Calculated properties

Q: What does ωB97M-V/SMD//B3LYP-D4 give for the cleavage of the Ge–O bond by HF in water for the Ge(OH)₃-OGe(OH)₃ cluster model of GeO₂ (cluster-continuum, 1 added explicit waters, etchant at 1 M, addition–elimination via an adduct) (remark: this method missed its lab check)?
A: The Gibbs energy of the fourth transition state relative to the separated reactants (Ge-O breaks, 25 °C) is 15.5 kJ/mol and the Gibbs energy of the product complex relative to the separated reactants (25 °C) is 7.5 kJ/mol.

Task: estimate the LC-ωPBE-D3(BJ)/SMD//B3LYP-D4 result for the H₂O₂-induced oxidation in water of the Ge–Sn linkage in a GeF₃–SnH₃ cluster representing GeSn (stepwise oxidative pathway, 1 M etchant, 3 added explicit waters) (remark: this method missed its lab check).
Answer: Gibbs energy of the fourth transition state relative to the separated reactants (Ge-O forms and O-O breaks, 25 °C) 127.1 kJ/mol